Calculated properties

At the DFT (r2SCAN) level, tetragonal Sr<sub>2</sub>Nb<sub>2</sub>O<sub>5</sub>N (P4/mmm, #123) shows a ρλ along the worst axis of 21.5 ×10⁻¹⁶ Ω m².